Simulation summary

the nickel gallium selenide NiGa₁₁Se₃₀ (P1, #1) was studied in r2SCAN+rVV10, where its calculated density equals 5.07 g cm⁻³, its formation energy ΔEcp relative to the most competing phases equals 54 meV per atom and its atomisation energy per atom equals 3.27 eV atom⁻¹.